Relaxed structures from a DFT study of an O vacancy near the interface of SiO2 on relaxed Si0.5Ge0.5(001)

They can include metastable forms and reference structures, such as a clean host or a free molecule. Learned potentials proposed many of the starting structures, and made any amorphous part.

A periodic cell (Ge94H8O143Si178, charge +2), relaxed in HSE06:
423
Lattice="11.1006 11.1006 0 -11.1006 11.1006 0 0.0499 0.6202 30.3851" pbc="T T T"
H 2.722 19.426 0.005
O -0.67 5.515 0.161
O -0.655 16.651 0.202
O -0.145 11.46 0.308
O -0.125 0.366 0.351
O -5.715 9.167 0.436
O 5.365 9.185 0.436
O 3.545 10.972 0.447
Ge 1.695 7.307 0.527
O -7.558 10.928 0.498
Ge -4.469 12.259 0.531
Ge 6.655 12.264 0.55
Ge 1.694 18.433 0.54
Si -1.184 10.27 0.734
Si 4.69 15.891 0.748
Si 0.993 1.456 0.844
Si 4.696 4.793 0.752
Si -4.484 6.296 0.799
Si 9.935 10.291 0.821
Si 0.945 12.579 0.793
Si -4.487 17.403 0.791
Si -1.582 4.442 0.969
Si -1.58 15.551 0.952
Si -5.251 8.297 1.749
Si 5.849 8.308 1.738
Si 2.705 11.437 1.81
Si 2.856 5.736 1.925
Ge 0.079 8.57 1.907
Si -8.379 11.401 1.87
Ge -5.479 14.023 1.935
Ge 5.627 14.03 1.938
Si 2.849 16.838 1.92
Si -2.864 11.246 2.021
Ge 0.093 19.672 1.953
Ge -0.109 3.029 2.131
Si 8.243 11.271 2.07
Ge -0.13 14.125 2.133
Si -2.899 5.657 2.372
Si -2.906 16.752 2.362
Si 1.459 4.375 3.335
Ge -6.876 7.19 3.255
Ge 4.229 7.198 3.253
Si -4.106 9.739 3.303
Si 6.991 9.742 3.311
Si -9.571 9.888 3.326
Si 1.519 9.902 3.277
Ge -6.976 12.694 3.319
Ge 4.112 12.697 3.298
Si 1.451 15.471 3.327
Ge -1.368 7.195 3.372
Ge -1.375 18.284 3.38
Ge -1.498 1.578 3.482
Ge -1.518 12.656 3.457
Si -4.172 15.259 3.56
Si 6.934 15.263 3.566
Ge -5.555 11.179 4.648
Ge 5.531 11.183 4.641
Si 2.785 2.994 4.736
Ge 0.034 5.722 4.729
Ge 5.51 5.683 4.743
Si -8.248 8.531 4.722
Si 2.838 8.546 4.699
Ge -11.057 11.228 4.711
Ge 0.038 11.223 4.691
Si 2.782 14.095 4.728
Ge 0.032 16.814 4.731
Ge 5.513 16.785 4.745
Si -2.733 8.533 4.787
Si 8.364 8.529 4.791
Si -2.776 2.923 4.941
Si -2.783 14.007 4.927
Ge 1.433 1.561 6.112
Si 4.112 4.346 6.148
Ge -4.108 7.077 6.118
Ge 1.462 7.131 6.101
Si -6.939 9.887 6.118
Si -1.371 9.895 6.136
Si 4.149 9.89 6.111
Si 9.73 9.894 6.138
Ge 1.426 12.66 6.099
Si 4.112 15.446 6.143
Ge -4.111 18.172 6.118
Ge 1.464 18.223 6.105
Si -1.371 4.357 6.162
Ge -4.169 12.551 6.166
Ge 6.929 12.555 6.158
Si -1.377 15.441 6.152
Ge 0.034 2.974 7.519
Si -2.756 5.69 7.532
Si 2.768 5.701 7.523
Ge -5.523 8.525 7.493
Ge 0.032 8.527 7.515
Ge 5.57 8.524 7.484
Si -8.304 11.239 7.503
Si -2.746 11.209 7.538
Si 2.788 11.244 7.499
Si 8.352 11.212 7.531
Ge -5.558 14.053 7.504
Ge 0.031 14.07 7.515
Ge 5.545 14.058 7.499
Si -2.757 16.778 7.524
Si 2.773 16.801 7.524
Ge 0.038 19.626 7.511
Si 1.429 4.332 8.905
Ge -1.405 7.114 8.906
Ge 4.15 7.112 8.881
Si -9.653 9.883 8.905
Si -4.117 9.865 8.9
Si 1.44 9.886 8.905
Si 6.986 9.863 8.887
Ge -6.965 12.654 8.908
Ge -1.393 12.65 8.898
Ge 4.131 12.663 8.9
Ge 9.707 12.654 8.894
Si -4.119 15.402 8.891
Si 1.423 15.44 8.895
Si 6.983 15.41 8.891
Ge -1.397 18.203 8.887
Ge 4.154 18.216 8.886
Ge 0 5.671 10.281
Si -2.788 8.515 10.285
Si 2.797 8.514 10.284
Ge -5.513 11.249 10.285
Ge 0.031 11.244 10.305
Ge 5.588 11.251 10.264
Si -8.315 14.077 10.284
Si -2.744 14.059 10.281
Si 2.782 14.096 10.269
Si 8.353 14.061 10.277
Ge -5.545 16.78 10.261
Ge 0.005 16.779 10.281
Ge 5.56 16.784 10.269
Si -2.775 19.608 10.258
Si 2.798 19.612 10.292
Ge 0.033 22.346 10.295
Si -1.436 9.877 11.643
Si 4.176 9.886 11.632
Ge -4.122 18.191 11.645
Si -1.415 20.959 11.619
Si -1.4 4.308 11.677
Ge -4.141 7.101 11.68
Ge 1.433 7.065 11.659
Si -6.93 9.883 11.651
Ge -9.65 12.684 11.696
Ge -4.094 12.673 11.691
Ge 1.446 12.71 11.678
Ge 7.001 12.672 11.68
Si -6.96 15.428 11.659
Si -1.399 15.415 11.668
Si 4.124 15.451 11.656
Ge 1.43 18.176 11.672
Si -2.782 5.655 13.034
Ge -0.033 8.481 12.981
Ge 5.556 8.506 13.029
Si 8.367 11.214 13.023
Si -8.253 11.258 13.03
Si 2.864 11.292 12.987
Ge 5.57 14.141 13.025
Si -2.769 16.774 13.019
Ge -0.033 19.589 13.003
Ge 0.02 2.993 13.109
Si 2.76 5.632 13.074
Ge -5.579 8.503 13.079
Si -2.738 11.238 13.071
Ge -5.499 14.147 13.053
Ge 0.032 14.116 13.1
Si 2.759 16.748 13.094
Si 1.391 9.935 14.195
Si 1.397 20.995 14.281
Ge -1.437 7.043 14.427
Ge 4.122 7.061 14.396
Si -4.101 9.843 14.412
Si 7.028 9.829 14.383
Ge 9.712 12.622 14.435
Ge -6.841 12.675 14.413
Ge 4.254 12.681 14.425
Ge -1.393 18.101 14.419
Ge -1.398 12.697 14.455
Si 6.893 15.546 14.467
Si -4.145 15.55 14.483
Ge 4.041 18.217 14.472
Si 1.461 4.286 14.571
Si 1.438 15.42 14.575
Si 2.687 8.561 15.551
Ge 0.107 11.252 15.733
Si 8.211 14.022 15.676
Si -2.758 8.473 15.798
Ge -5.419 11.227 15.819
Ge 5.7 11.201 15.792
Si -2.78 14.144 15.795
Si -2.718 19.578 15.756
Si 2.599 19.642 15.761
Ge 0.108 22.332 15.793
Ge 5.554 5.856 15.932
Si -8.243 13.979 15.888
Si 2.826 13.968 15.892
Ge 5.491 16.945 15.935
Ge -0.036 5.662 15.967
Ge 0.027 16.831 15.989
Si 0.895 7.916 16.883
Si -0.926 9.461 16.892
Ge 3.723 10.243 16.854
Ge -7.39 10.28 16.917
Si -0.909 20.513 16.936
Si -9.084 12.027 17.014
Si 2.021 11.957 16.975
Si -3.949 12.637 17.108
Si 0.806 18.85 17.111
Si 7.108 12.61 17.154
Si -6.798 15.347 17.201
Si 4.224 15.362 17.228
Ge -1.461 3.944 17.258
Si -4.187 7.296 17.281
Si 6.944 7.365 17.258
Ge -1.316 15.254 17.359
H -0.398 2.94 17.712
H -0.34 14.176 17.851
O -2.718 11.968 17.995
O 8.355 12.043 18.099
O -3.542 6.119 18.202
O -3.461 17.346 18.194
O 6.353 8.486 18.32
H 3.888 9.777 18.294
O 3.303 16.201 18.341
O 3.436 5.076 18.37
O -4.707 8.421 18.368
H -7.189 9.882 18.377
Si -5.563 13.7 18.368
Si 5.489 13.73 18.389
Si 0.228 6.15 18.484
O 1.161 7.472 18.493
O -1.251 9.83 18.466
O -1.317 20.944 18.475
O 1.84 11.85 18.637
O -9.276 12.109 18.674
O -6.702 12.589 18.781
O 4.337 12.645 18.828
O 1.006 18.766 18.767
Si -2.393 5.321 18.981
O 0.931 4.854 19.098
Si -2.153 10.991 19.142
Si -2.358 16.577 19.078
Si 8.917 10.993 19.198
O -1.165 6.378 19.268
O 0.874 16.28 19.452
Si 2.459 4.606 19.561
Si -8.081 12.667 19.616
Si 2.894 12.674 19.552
O 2.249 14.132 19.57
Si 2.368 15.711 19.57
O -1.292 17.675 19.627
Si -4.497 9.083 19.83
Si 6.53 9.125 19.798
O -3.446 10.305 19.834
O -4.948 14.231 19.766
O 6.195 14.23 19.761
Si 0.307 17.751 19.817
O 7.607 10.317 19.861
O 2.66 3.089 19.956
O -1.203 11.803 20.19
O 5.111 9.73 20.332
O 9.87 11.715 20.308
O -2.992 4.776 20.382
O -5.921 9.617 20.404
O -3.136 15.977 20.376
Si -4.552 15.349 20.837
O 2.658 5.424 20.933
O -3.942 7.974 20.901
O 6.98 7.992 20.883
Si 6.665 15.288 20.863
O -5.772 16.42 20.895
O -7.844 11.969 21.03
O 2.958 16.14 21.002
O 5.55 16.445 20.957
O 3.924 7.564 21.127
O 3.129 12.209 21.066
O 3.957 18.528 21.121
O 0.658 18.093 21.348
Si 4.035 6.021 21.527
Si -6.713 8.894 21.627
Si 4.334 9.049 21.583
Si 4.174 16.999 21.582
Si -0.705 11.626 21.718
Si 10.459 11.322 21.771
O 2.996 9.816 22.029
O -10.141 11.393 22.007
O 0.875 11.467 22.039
O -1.06 20.886 22.005
O -8.014 9.68 22.14
O -1.382 10.238 22.166
Si 2.477 11.34 22.245
O -4.389 14.619 22.25
Si -8.553 11.208 22.253
O 6.831 14.514 22.254
Si -4.193 7.922 22.501
Si 6.793 8.035 22.495
O -0.429 7.881 22.552
O -1.324 12.802 22.62
O -5.59 8.691 22.809
O 5.415 8.862 22.792
O 9.753 12.27 22.865
Si 0.458 17.81 22.921
O -4.199 6.409 23.045
O 3.983 5.819 23.131
O -4.361 17.63 23.068
O 7.989 8.769 23.235
Si -1.456 9.035 23.172
O 4.149 16.896 23.192
Si 0.485 6.871 23.305
O -2.975 8.603 23.302
O -0.119 16.337 23.285
Si -1.537 20.114 23.329
O -0.107 5.459 23.538
O -0.665 18.796 23.498
O -8.075 11.762 23.691
O 3.002 11.786 23.701
O 1.853 18.058 23.687
O 1.907 7.195 23.835
Si 6.494 14.095 23.772
Si -4.649 14.187 23.773
O -5.947 13.259 23.923
O 5.089 13.335 23.898
Si -1.825 13.043 24.14
O -1.383 3.38 24.168
O 7.599 13.021 24.245
Si 9.203 12.959 24.204
O -3.406 13.282 24.235
Si 3.228 6.353 24.438
Si 3.146 17.389 24.371
Si -4.014 16.983 24.519
Si -4 5.866 24.561
O -0.858 9.239 24.642
O -4.793 15.561 24.639
Si -0.992 15.95 24.598
O -2.445 16.655 24.568
O -1.362 20.982 24.638
Si -1.114 4.838 24.695
O -1.079 14.347 24.686
O 6.525 15.459 24.661
O -2.393 5.793 24.8
Si -7.106 12.509 24.753
Si 4.006 12.502 24.756
O -1.505 11.749 25.044
O 2.749 16.103 25.236
O 2.716 5.132 25.323
O 4.051 7.414 25.287
O 3.879 18.475 25.311
O -7.986 13.651 25.472
O -4.65 6.93 25.585
O 9.722 12.264 25.56
O 3.127 13.549 25.592
O -4.499 18.059 25.643
Si -0.814 10.468 25.706
O 4.714 11.498 25.823
Si 10.165 10.744 25.888
O -6.487 11.531 25.891
O -0.248 16.422 25.938
O -0.278 4.904 26.041
O 0.75 10.716 25.978
O 0.668 21.761 26.059
Si 3.142 3.913 26.31
Si -5.971 7.556 26.324
Si 3.168 14.983 26.305
Si 5.271 7.583 26.358
O -5.867 9.119 26.735
O 5.298 9.139 26.787
O -6.532 15.292 26.991
O 4.603 15.285 26.97
O -1.551 10.015 27.069
Si -6.63 10.498 27.146
Si 4.535 10.539 27.134
O 9.466 10.159 27.222
O 2.941 10.331 27.33
O -8.208 10.216 27.359
Si 1.466 10.945 27.415
O 2.102 3.833 27.509
Si -9.66 10.874 27.465
O 2.146 14.98 27.523
Si -0.503 16.203 27.512
Si -0.504 4.936 27.64
O 4.987 6.693 27.668
O 1.35 12.506 27.731
O 4.938 17.793 27.673
O -9.666 12.45 27.753
O -1.999 5.478 27.918
O -2.011 16.679 27.865
O -0.314 14.647 27.978
Si -5.944 16.251 28.148
Si 5.136 16.252 28.145
O -0.287 3.433 28.223
O 0.57 5.986 28.243
Si 1.146 13.996 28.287
O -4.404 15.799 28.296
O 6.681 15.812 28.311
O 0.573 17.148 28.268
Si 1.213 2.809 28.364
Si -0.92 9.635 28.518
O 0.63 10.127 28.526
O -6.101 11.103 28.566
O 5.056 11.148 28.554
Si -0.966 20.772 28.612
O 0.595 21.239 28.622
O -0.87 8.057 28.777
O -0.917 19.186 28.822
Si -3.153 5.373 29.045
Si -3.136 16.496 29.005
Si 0.178 7.005 29.45
Si 0.162 18.148 29.473
O 4.397 5.013 29.564
O 4.386 16.098 29.565
O -3.664 6.784 29.692
O -1.755 10.351 29.693
H -3.714 13.405 29.672
H 7.417 13.393 29.688
O -3.682 17.884 29.68
O 9.317 10.349 29.82
O 1.507 13.994 29.849
O 1.667 2.803 29.901
O -2.559 4.422 30.228
Si -6.054 11.237 30.208
Si 5.066 11.263 30.2
O -2.514 15.54 30.171
H 2.767 8.917 30.357

A periodic cell (Ge94H8O143Si178, charge +1, net moment 1 μB), relaxed in HSE06:
423
Lattice="11.1006 11.1006 0 -11.1006 11.1006 0 0.0499 0.6202 30.3851" pbc="T T T"
H 2.733 19.436 0.019
O -0.627 5.509 0.181
O -0.624 16.64 0.214
O -0.142 11.467 0.329
O -0.134 0.367 0.356
O -5.719 9.177 0.439
O 5.368 9.192 0.444
Ge 1.705 7.315 0.52
O -7.553 10.946 0.483
O 3.552 10.979 0.451
Ge -4.46 12.26 0.53
Ge 6.659 12.265 0.547
Ge 1.706 18.439 0.547
Si 4.703 4.795 0.745
Si 4.699 15.889 0.739
Si 0.98 1.47 0.821
Si -4.48 6.3 0.783
Si -1.178 10.276 0.76
Si 9.932 10.289 0.828
Si 0.952 12.586 0.801
Si -4.483 17.411 0.791
Si -1.576 4.443 0.949
Si -1.576 15.555 0.951
Si -5.246 8.299 1.741
Si 5.85 8.312 1.743
Si -8.381 11.421 1.847
Si 2.713 11.441 1.814
Si 2.86 5.739 1.918
Ge 0.093 8.571 1.913
Ge -5.471 14.028 1.932
Ge 5.634 14.032 1.936
Si 2.859 16.837 1.918
Si -2.862 11.254 2.035
Ge 0.099 19.675 1.956
Ge -0.116 3.029 2.13
Si 8.242 11.272 2.075
Ge -0.13 14.128 2.139
Si -2.894 5.658 2.355
Si -2.9 16.758 2.361
Si 1.46 4.377 3.326
Ge -6.867 7.19 3.253
Ge 4.23 7.197 3.253
Si -4.104 9.739 3.304
Si 6.992 9.743 3.316
Si -9.564 9.901 3.317
Si 1.528 9.904 3.282
Ge -6.974 12.7 3.31
Ge 4.12 12.701 3.3
Si 1.455 15.474 3.326
Ge -1.364 7.194 3.366
Ge -1.369 18.289 3.382
Ge -1.497 1.579 3.483
Ge -1.514 12.661 3.468
Si -4.164 15.263 3.559
Si 6.944 15.268 3.56
Ge -5.556 11.181 4.643
Ge 5.535 11.186 4.645
Si 2.787 2.997 4.73
Ge -5.579 5.686 4.742
Ge 0.038 5.722 4.724
Ge 5.515 5.685 4.741
Si -8.243 8.538 4.714
Si 2.845 8.546 4.702
Ge -11.052 11.231 4.709
Ge 0.043 11.224 4.694
Si 2.786 14.097 4.728
Ge 0.038 16.817 4.733
Si -2.728 8.531 4.784
Si 8.368 8.531 4.793
Si -2.772 2.926 4.941
Si -2.779 14.013 4.933
Ge 1.438 1.564 6.11
Si 4.115 4.347 6.145
Ge -4.101 7.077 6.117
Ge 1.465 7.131 6.099
Si -6.935 9.889 6.116
Si -1.366 9.894 6.135
Si 4.155 9.89 6.113
Si 9.735 9.897 6.138
Ge 1.432 12.66 6.1
Si 4.118 15.449 6.142
Ge -4.107 18.173 6.118
Ge 1.471 18.23 6.102
Si -1.365 4.359 6.161
Ge -4.168 12.553 6.165
Ge 6.935 12.559 6.16
Si -1.371 15.446 6.155
Ge 0.039 2.976 7.518
Si -2.749 5.69 7.531
Si 2.772 5.702 7.522
Ge -5.518 8.526 7.489
Ge 0.037 8.526 7.515
Ge 5.575 8.525 7.486
Si -8.301 11.242 7.501
Si -2.743 11.209 7.535
Si 2.793 11.243 7.5
Si 8.358 11.215 7.532
Ge -5.557 14.055 7.503
Ge 0.037 14.07 7.514
Ge 5.549 14.06 7.501
Si -2.754 16.781 7.526
Si 2.78 16.805 7.52
Ge 0.042 19.63 7.511
Si -4.11 4.31 8.892
Si 1.433 4.332 8.907
Ge -1.4 7.113 8.907
Ge 4.154 7.112 8.881
Si -9.649 9.886 8.906
Si -4.112 9.865 8.899
Si 1.447 9.884 8.906
Si 6.992 9.865 8.887
Ge -6.963 12.654 8.909
Ge -1.39 12.65 8.896
Ge 4.137 12.661 8.9
Ge 9.714 12.656 8.896
Si -4.116 15.403 8.891
Si 1.431 15.441 8.891
Ge -1.394 18.207 8.888
Ge 4.161 18.217 8.884
Ge 0.005 5.67 10.284
Si -2.783 8.515 10.284
Si 2.801 8.512 10.287
Ge -5.51 11.248 10.283
Ge 0.038 11.245 10.302
Ge 5.595 11.251 10.267
Si -8.312 14.077 10.287
Si -2.743 14.058 10.279
Si 2.79 14.096 10.266
Si 8.359 14.061 10.281
Ge -5.542 16.781 10.263
Ge 0.008 16.776 10.274
Ge 5.57 16.786 10.269
Si -2.771 19.611 10.26
Si 2.802 19.612 10.288
Ge 0.039 22.349 10.299
Si -6.928 9.881 11.648
Si -1.427 9.876 11.639
Si 4.182 9.885 11.633
Ge -4.119 18.193 11.648
Si -1.411 20.962 11.622
Si -1.396 4.308 11.681
Ge -4.132 7.103 11.685
Ge 1.437 7.063 11.665
Ge -9.646 12.687 11.706
Ge -4.092 12.671 11.69
Ge 1.45 12.713 11.675
Ge 7.009 12.67 11.683
Si -6.957 15.429 11.662
Si -1.398 15.416 11.664
Si 4.138 15.446 11.652
Ge 1.435 18.17 11.662
Si -2.77 5.659 13.042
Ge -0.029 8.482 12.985
Ge 5.56 8.508 13.037
Si 8.373 11.215 13.033
Si -8.248 11.252 13.033
Si 2.869 11.295 12.983
Ge 5.586 14.143 13.031
Si -2.768 16.772 13.02
Ge -0.03 19.58 12.991
Ge 0.024 2.998 13.12
Si 2.762 5.627 13.082
Ge -5.577 8.504 13.077
Si -2.73 11.236 13.062
Ge -5.5 14.143 13.053
Ge 0.032 14.117 13.097
Si 2.765 16.74 13.079
Si 1.396 9.942 14.191
Si 1.398 20.978 14.27
Ge -1.419 7.04 14.442
Ge 4.122 7.062 14.4
Si -4.092 9.844 14.403
Si 7.035 9.827 14.394
Ge 9.715 12.627 14.446
Ge -6.838 12.67 14.419
Ge -1.399 12.699 14.45
Ge 4.263 12.681 14.42
Ge -1.387 18.101 14.416
Si -4.145 15.545 14.482
Si 6.912 15.545 14.478
Ge 4.044 18.203 14.458
Si 1.462 4.289 14.59
Si 1.446 15.419 14.566
Si 2.689 8.57 15.552
Ge 0.11 11.261 15.727
Si 8.241 14.041 15.708
Si 2.602 19.621 15.747
Si -2.761 8.472 15.792
Ge -5.392 11.234 15.816
Ge 5.71 11.21 15.794
Si -2.78 14.139 15.795
Si -2.715 19.565 15.765
Ge 0.103 22.306 15.779
Si -8.256 13.951 15.898
Si 2.832 13.966 15.883
Ge -5.554 16.94 15.931
Ge 5.491 16.942 15.929
Ge -0.016 5.68 16.006
Ge 0.038 16.832 15.979
Ge 3.732 10.249 16.849
Si 0.882 7.946 16.877
Si -0.942 9.481 16.884
Ge -7.354 10.246 16.879
Si -9.074 11.954 16.99
Si 2.026 11.96 16.971
Si -0.912 20.507 16.954
Si -3.942 12.648 17.138
Si 0.811 18.846 17.117
Si 7.113 12.623 17.161
Si -6.819 15.333 17.194
Si 4.223 15.357 17.223
Ge -1.424 3.976 17.293
Si -4.195 7.298 17.275
Si 6.945 7.336 17.258
Ge -1.299 15.247 17.338
H -0.362 2.975 17.758
H -0.322 14.166 17.819
O -2.707 12.001 18.033
O 8.357 12.049 18.099
O -3.557 6.103 18.175
O -3.467 17.311 18.191
O 3.407 5.076 18.344
O 6.359 8.464 18.307
H 3.896 9.784 18.289
H -7.159 9.853 18.339
O 3.288 16.194 18.323
O -4.712 8.415 18.364
Si -5.588 13.699 18.379
Si 5.489 13.736 18.397
O 1.142 7.599 18.514
O -1.263 9.846 18.455
O -1.313 20.961 18.488
Si 0.227 6.276 18.581
O 1.846 11.849 18.628
O -9.257 11.904 18.651
O -6.717 12.572 18.773
O 4.344 12.643 18.831
O 1.015 18.75 18.77
Si -2.398 5.354 18.993
Si -2.343 16.553 19.061
O 0.93 5.005 19.212
Si -2.156 10.993 19.169
Si 8.904 11.001 19.21
O -1.214 6.467 19.264
O 0.864 16.261 19.436
Si 2.453 4.578 19.547
Si -8.123 12.612 19.57
Si 2.899 12.662 19.557
O 2.259 14.122 19.57
Si 2.362 15.701 19.56
O -1.292 17.668 19.603
O 2.451 3.01 19.702
Si -4.516 9.085 19.829
Si 6.524 9.105 19.788
O -3.469 10.308 19.819
O 7.581 10.318 19.839
O -5.024 14.266 19.781
O 6.195 14.253 19.759
Si 0.306 17.733 19.814
O -1.214 11.769 20.241
O 5.091 9.674 20.314
O 9.831 11.74 20.328
O -3.089 15.905 20.349
O -3.006 4.807 20.385
O -5.951 9.627 20.371
Si -4.525 15.349 20.848
O -3.981 7.989 20.91
O 7.007 7.981 20.863
Si 6.652 15.315 20.869
O -5.657 16.498 20.949
O 5.528 16.466 20.943
O 2.831 5.17 20.977
O -7.869 12.055 21.043
O 2.945 16.146 20.984
O 3.849 7.504 21.053
O 3.132 12.181 21.062
O 3.919 18.542 21.099
O 0.648 18.06 21.349
Si 4.289 8.973 21.545
Si 4.079 5.993 21.558
Si -6.749 8.913 21.598
Si 4.153 17.019 21.568
Si 10.435 11.368 21.796
Si -0.712 11.563 21.773
O 2.985 9.784 22.005
O -10.16 11.434 21.997
O 0.882 11.46 22.049
O -1.077 20.93 22.025
O -8.056 9.713 22.075
O -1.353 10.174 22.217
Si -8.574 11.244 22.241
Si 2.478 11.306 22.243
O -4.358 14.583 22.24
O 6.805 14.536 22.255
Si -4.229 7.962 22.518
Si 6.793 8.011 22.475
O -0.589 7.756 22.63
O -1.325 12.751 22.671
Si 0.586 6.658 22.778
O -5.648 8.719 22.792
O 5.371 8.76 22.75
O 9.757 12.32 22.9
Si 0.419 17.803 22.924
O -4.257 6.442 23.046
O -4.271 17.612 23.05
O 4.024 5.9 23.161
O 7.944 8.825 23.211
Si -1.476 8.947 23.226
O 4.106 16.91 23.174
O -3.054 8.675 23.331
O -0.17 16.339 23.298
Si -1.577 20.129 23.323
O -0.124 5.334 23.373
O -0.723 18.794 23.45
O -8.084 11.749 23.691
O 3.025 11.759 23.69
O 1.804 18.053 23.711
O 1.77 7.098 23.824
Si 6.483 14.117 23.78
Si -4.653 14.168 23.764
O -5.966 13.257 23.899
O 5.069 13.369 23.914
Si -1.846 13.025 24.177
O 7.567 13.016 24.23
Si 9.177 12.99 24.247
O -3.431 13.249 24.248
O -1.441 3.4 24.314
Si 3.105 6.388 24.408
Si 3.12 17.394 24.369
Si -3.98 5.891 24.548
Si -4.036 16.979 24.526
Si -1.065 4.916 24.604
O -4.793 15.546 24.616
Si -1.024 15.954 24.626
O -2.382 5.842 24.743
O -0.956 9.252 24.704
Si -7.106 12.497 24.747
O -1.127 14.357 24.698
O 6.53 15.484 24.66
O -2.464 16.68 24.668
O -1.385 20.941 24.663
Si 3.998 12.502 24.753
O -1.524 11.787 25.142
O 2.753 16.102 25.241
O 2.756 5.093 25.287
O 3.919 7.443 25.311
O 3.865 18.479 25.3
O -7.98 13.614 25.501
O -4.653 6.934 25.593
O 9.661 12.232 25.585
O 3.093 13.537 25.584
O -4.6 18.057 25.605
Si -0.858 10.462 25.743
O 4.704 11.508 25.832
Si 10.132 10.726 25.899
O -6.468 11.508 25.868
O -0.232 16.409 25.948
O -0.249 5.035 25.977
O 0.714 10.703 26.009
O 0.638 21.758 26.062
Si 3.159 3.908 26.291
Si -5.982 7.547 26.315
Si 5.17 7.579 26.331
Si 3.158 14.969 26.301
O -5.894 9.104 26.752
O 5.252 9.131 26.785
O 4.595 15.248 26.976
O -6.514 15.263 26.995
O -1.583 10.034 27.127
Si -6.636 10.499 27.136
Si 4.513 10.538 27.132
O 9.449 10.132 27.239
O -8.221 10.258 27.355
O 2.922 10.354 27.354
Si 1.437 10.943 27.432
O 2.124 3.846 27.503
Si -9.682 10.897 27.459
O 2.136 14.975 27.521
Si -0.493 16.213 27.521
Si -0.497 5.004 27.559
O 4.941 6.687 27.659
O -9.717 12.472 27.743
O 4.909 17.77 27.657
O 1.318 12.506 27.751
O -1.993 5.532 27.888
O -1.995 16.707 27.876
O -0.32 14.664 28.012
O -0.298 3.491 28.137
Si 5.136 16.236 28.13
Si -5.951 16.252 28.134
O 0.576 6.019 28.233
Si 1.185 2.848 28.324
Si 1.138 13.998 28.296
O -4.399 15.832 28.287
O 6.689 15.822 28.291
O 0.589 17.162 28.27
Si -0.935 9.642 28.553
O 0.618 10.13 28.564
O -6.097 11.104 28.557
O 5.055 11.143 28.554
Si -0.967 20.769 28.625
O 0.589 21.249 28.626
O -0.889 8.066 28.833
O -0.91 19.186 28.854
Si -3.141 5.394 29.009
Si -3.133 16.521 29.001
Si 0.184 7.012 29.45
Si 0.178 18.149 29.483
O 4.411 5.004 29.564
O 4.401 16.083 29.562
O -3.666 6.794 29.678
O -1.768 10.356 29.736
H -3.694 13.413 29.68
H 7.433 13.403 29.696
O -3.672 17.907 29.686
O 9.311 10.344 29.832
O 1.609 2.834 29.875
O 1.515 14 29.858
O -2.542 4.442 30.193
Si -6.049 11.244 30.195
Si 5.068 11.264 30.194
O -2.518 15.56 30.17
H 2.783 8.931 30.372
